Simulation summary

formula; space group; system; functional; remark; result
D019 MoCo₃; -; arsenic atom occupying a molybdenum lattice site, 1 in 6; AM05; -; "DOS near E_F (about ±0.4 eV) 1.061 states/eV per atom; spin polarisation near the Fermi level -3.60 %; net spin magnetic moment per cell 4.109 Bohr magnetons; maximum local spin moment 0.279 Bohr magnetons"
MoCo2Pt; I-4m2; -; EAM (force field); -; "elastic stiffness coefficient c11 164.2 GPa; elastic stiffness coefficient c12 192.1 GPa; elastic stiffness coefficient c13 176.0 GPa; elastic stiffness coefficient c33 257.8 GPa; elastic stiffness coefficient c44 91.88 GPa"
orthorhombic InS; Pnnm; aluminum atom occupying a sulfur lattice site, 1 in 16; DFT (PBEsol); -; substitutional energy 2.71 eV
cubic Cs₂NaTiBr₆; Fm-3m; (110)-oriented surface, 15.4 Å film; DFT (PBEsol); -; "DOS near E_F (about ±0.2 eV) 0.655 states/eV per atom; spin polarisation near the Fermi level 100 %; maximum local spin moment 0.983 Bohr magnetons"
trigonal SrAgCu₂Sb₂; P-3m1; indium atom occupying an antimony lattice site, 1 in 8; r²SCAN+SOC; -; substitutional energy 0.55 eV
hexagonal LiBaP; P6₃/mmc; neutral interstitial fluorine, 24-atom cell, from the pure elements; r2SCAN meta-GGA; -; ΔE_f -3.93 eV
monoclinic ordered In₀.₇₅Ga₀.₂₅Se; Cm; atomically thin sheet, 2 layers; rVV10; -; m_e* 0.14 mₑ
orthorhombic In₂AlAs₃; Imm2; (010)-oriented surface, 6.3 Å film; r2SCAN meta-GGA; -; E_surf 0.67 J m⁻²
hexagonal Na₃TeH; P6₃/mmc; selenium atom occupying a tellurium lattice site, 1 in 6; r2SCAN meta-GGA; -; substitutional energy -0.13 eV
monoclinic La₂Co₃RhPt₆; C2/m; -; SevenNet-0 (machine-learned potential); not the ground state; bulk modulus 156 GPa
SrPtZn; -; (10-10)-oriented slab, about 12 Å thick (on the ordered crystal's own axes), with Ba for the outermost Sr; HSE06 hybrid DFT; -; computed electronic band gap 0.00 eV
Cd5STe4; Imm2; (100) surface, 9.0 Å film; HSE06 hybrid DFT; -; computed electronic band gap 2.25 eV
monoclinic ZrSnS₄; P2₁; vanadium atom occupying a zirconium lattice site, 1 in 4; r2SCAN meta-GGA; -; substitutional energy 2.84 eV
Mg3CdZn3O7; Cm; neutral Mg vacancy (site 3 of 3), 28-atom cell; HISS; -; "computed largest energy gap near the Fermi level 1.553 eV; computed E_LUMO − E_HOMO 0.866 eV; net spin magnetic moment per cell 2 Bohr magnetons; maximum local spin moment 0.738 Bohr magnetons"
orthorhombic Ti₃SiO₈; Immm; -; r2SCAN meta-GGA; -; mean Si–neighbor distance (6 nearest neighbors) 1.811 Å
monoclinic Y₃ScTe₈; C2; -; PET-MAD-S 1.6 (machine-learned potential); -; heat of formation -1.33 eV per atom
cubic La₄Sn₃; I-43d; -; HSE06 hybrid DFT; -; "DOS near E_F (about ±0.4 eV) 0.395 states/eV per atom; Hill-averaged shear modulus G_H 30.00 GPa; E_Hill 74.78 GPa; elastic stiffness coefficient c11 102.8 GPa; elastic stiffness coefficient c12 22.20 GPa; elastic stiffness coefficient c44 24.58 GPa"
CdSnPSb; Cc; -; BLYP; doubtful: it includes the strain energy of another functional's geometry; heat of formation -0.07 eV per atom
Y5PtS4; I4/mmm; -; SevenNet-l3i5 (machine-learned potential); -; "elastic stiffness coefficient c44 15.66 GPa; Poisson's ratio (Voigt–Reuss–Hill average) 0.354; longitudinal acoustic velocity (polycrystalline average) 4.726 km s⁻¹; polycrystalline transverse sound velocity 2.248 km s⁻¹; elastic Debye temperature θ_D 268.8 K"
AgZnTe2; -; (110) film, about 9 Å thick, with Se for the outermost Te; DFT (PBEsol); doubtful: the cells may differ in a second way, such as a distortion that only some of them made, so their differences needn't come from the stated change; DOS near E_F (about ±0.2 eV) 0.568 states/eV per atom
cubic CaAlF₆; Fm-3m; (001)-oriented surface, 12.1 Å film; r²SCAN-L; -; DOS near E_F (about ±0.2 eV) 1.564 states/eV per atom
LaTl5S4; C2/m; (110) surface, 8.1 Å film; r2SCAN meta-GGA; -; "mean nearest-neighbour distance 2.775 Å; separation of the film's two opposite outermost atomic planes 7.404 Å; shortest nearest-neighbor distance 2.677 Å"
monoclinic BaAgI₃; C2/m; (001)-oriented surface, 20.3 Å film; DFT (PBEsol); -; CBM depth below vacuum 2.53 eV
monoclinic ScPb₂BiO₆; P2₁/c; neutral antisite scandium on the lead sublattice, 40-atom cell; HSE06 hybrid DFT; doubtful; computed largest energy gap near the Fermi level 1.483 eV